First-principles data

intermetallic Nb6FeBi2 (P-62m) (-1.5% biaxial strain in the (11-20) plane) was studied in GGA-PBEsol, where its average DOS within approximately ±0.2 eV of the Fermi level equals 0.759 states/eV per atom, its strain energy equals 4.868 meV atom⁻¹ and its average in-plane stress (tensile positive) equals -2.983 GPa.
Within PBEsol+SOC, intermetallic UPtGa (P-62m) is found to have a total magnetic moment per atom of 0.56 μ_B/atom. As measured, it has a saturation moment per atom of 0.4 μB (Fe2P type, polycrystal, 4.2 K, spontaneous moment).
CoNi5S8 (cobalt nickel sulfide) (F-43m) was studied in r²SCAN, where its length of lattice vector a equals 9.353 Å, its mass density equals 4.942 g cm⁻³, its avg. NN distance r_NN equals 2.177 Å, its minimum distance from S to its nearest neighbors equals 2.127 Å and its largest S–ligand distance in the first coordination shell equals 2.279 Å.
Within HSE, Mg5PbSSe5 (R3) (on the lattice of Mg5HgSSe5) is found to have a calculated bandgap energy of 2.29 eV.
Within TM, intermetallic ScHf4Tl5 (P4/mmm) (remark: doubtful: the cells may be in different spin or electronic states, so their differences needn't come from the stated change) is found to have an average DOS within approximately ±0.2 eV of the Fermi level of 0.745 states/eV per atom.
Li2CdSiS2Te2 (C2) (on the lattice of Li2ZnSiS2Te2) was studied in GGA-PBEsol, where its Voigt–Reuss–Hill shear modulus equals 11.97 GPa, its Young's modulus (Voigt–Reuss–Hill average) equals 32.94 GPa, its ν (Hill average) equals 0.376, its isotropic aggregate V_P equals 3.745 km/s and its v_t (polycrystal) equals 1.671 km/s.
AuSbSe (C2/m) (at 6 GPa) was studied in r²SCAN, where its average DOS within approximately ±0.2 eV of the Fermi level equals 0.274 states/eV per atom.
BaSr3O4 (Cmmm) was studied in mBEEF, where its directional harmonic mean hole mass ⟨1/m_h*⟩⁻¹ equals 1.340 m_e.
Within r²SCAN, LuAlH6 (lutetium aluminum hydride) (R-3m) is found to have an E_form of -0.31 eV atom⁻¹.
SnPb4Se5 (R-3m) was studied in HSE, where its calculated bandgap energy equals 0.55 eV.
Within MACE-MPA-0 (machine-learned potential), intermetallic W2Pt4CuNi (P4/nmm) is found to have a volume of 14.5 A^3/atom.
VGaF3 (Pm-3m) (+2% biaxial strain in the (001) plane) was studied in PBEsol+U, where its largest local spin magnetic moment μ_spin equals 2.744 μB.
Ru2NiSn (P4/mmm) was studied in MACE-MPA-0 (machine-learned potential) (remark: without LO-TO splitting), where its top zone-centre optical mode equals 211 cm⁻¹.
Within r²SCAN, intermetallic Mn4Co8ZnIn3 (Pm-3m) is found to have a calculated bandgap energy of 0.00 eV.
Within r²SCAN+rVV10, HfPtS3Te (P3m1) is found to have an E_form of -1.12 eV atom⁻¹.
Within r²SCAN+SOC, BaLuP2O8 (P-3m1) (at 2 GPa) is found to have a calculated bandgap energy of 0.00 eV.
Mn2FeIr2CoAl2 (P-4m2) was studied in vdW-DF-cx (remark: doubtful: it includes the strain energy of another functional's geometry), where its E_form equals -0.39 eV atom⁻¹.
SbAlO3 (R3m) was studied in WC, where its calculated bandgap energy equals 3.11 eV.
Within AM05, CMn2 (C2/m) (spins parallel) is found to have a total magnetic moment per atom of 1.11 μ_B/atom.
Y2GaAl4Si (yttrium gallium aluminum silicide) (Amm2) (+1.5% biaxial strain in the (001) plane) was studied in DFT-LDA, where its calculated bandgap energy equals 0.00 eV.
Within r²SCAN, HgMg2Zn2SeTe4 (Cm) is found to have a directional harmonic mean hole mass ⟨1/m_h*⟩⁻¹ of 0.268 m_e.
Within GGA-PBEsol, A15 Cr3Ru (Pm-3n) is found to have an E_form of 0.08 eV atom⁻¹.
intermetallic ScPtCuSn (F-43m) was studied in GGA-PBEsol, where its volume equals 16.7 A^3/atom.
intermetallic NiIr2Cu21 (P2/m) was studied in r²SCAN, where its mass density equals 10.52 g cm⁻³, its avg. NN distance r_NN equals 2.511 Å, its length of lattice vector a equals 4.415 Å, its b-axis lattice constant equals 10.20 Å, its c lattice constant equals 6.235 Å and its interaxial angle β in the conventional cell equals 90.32 deg.